| compound | symmetry | experiment | theory | theoretical band gap [eV] |
|---|---|---|---|---|
| HfTiO4 | P21212 | HfTiO4 (orthorhombic, Pbcn): optical gap = 3.42 eV (film, as deposited, indirect allowed transition, XPS Hf:Ti 0.48:0.52, optical absorption) | r2SCANh | 4.04 |
| MgTi(BO3)2 | R-3 | - | HSE06 hybrid DFT | 4.69 |
| sapphire (alumina) | - | band gap = 8.7 eV (α, single crystal) | evGW0 | 10.03 |
| Al2GeS | I-42d | - | HSE06 hybrid DFT | 1.75 |
| LiScSeS | R3m | - | DD-r2SCANH with spin-orbit coupling | 2.32 |
| TiNbO4 | Cmmm | - | r2SCAN meta-GGA | 0.00 |
| Ca2SnGeN4 | Pmn21 | - | HSE06 hybrid DFT | 2.10 |
| langasite-type STGS | - | - | G0W0 with spin-orbit coupling | 6.67 |
| MgCdSi2As4 | I-4 | - | HSE06 hybrid DFT | 1.89 |
| Pt2MnSi | Cmcm | - | r2SCAN meta-GGA | 0.00 |
| Al4SiO8 | P-1 | Al4SiO8 (mullite, Pbam): band gap = 7.7 eV (single crystal, 2:1-mullite) | HSE06 hybrid DFT | 6.43 |
| Cu2InBSe4 | I-4 | - | r2SCANh | 1.66 |